1. amorphous SiO2 surface with 4.1 OH groups per square nanometer, reaction O-H* + O-Ta(NtBu)(NMe2)2* → (O)2Ta(NtBu)(NMe2)* + HNMe2 (later ligand exchange; following O-H* + Ta(NtBu)(NMe2)3 → O-Ta(NtBu)(NMe2)2* + HNMe2; the grafted Ta is bonded to one O of the surface), computational cell spanning 1.45 nm^2: RPBE//r2SCAN+rVV10 (remark: r2SCAN+rVV10 missed its lab check on barriers; may be largely strain; one patch of a glass that a learned potential made) activation energy Ea 0.25 eV, activation barrier for the reverse reaction, starting from the adsorbed products 0.60 eV, overall Ea (max. rise from any state to a later state, incl. desorption) 0.25 eV